Simulation summary

bare amorphous Al2O3 surface, reaction Hf(NMe2)4 → Hf(NMe2)3* + NMe2* (Hf(NMe2)4 = tetrakis(dimethylamido)hafnium) at a full inhibitor layer of (dimethylamino)trimethylsilane (bound by SiMe3(NMe2) → SiC4H12N* + CH3*; 0.9 per nm²), in-plane cell area 1.11 nm², pressure of the gas 10 Pa; transition-state theory on HSE06-D3(BJ)//r2SCAN+rVV10 (remark: not checked against measurements; an unconfirmed saddle; one patch of a glass that a learned potential made; with estimated vibrations); lg(k/s⁻¹) for the reaction starting from the adsorbed state, 250 °C -5.6
the gas-phase dissociative electron attachment e⁻ + MoHF3 → MoHF2⁻ + F; B2GP-PLYP-D3(BJ)//ωB97X-D3(BJ) (remark: not checked against measurements); thermodynamic threshold (T = 0 K) 3.87 eV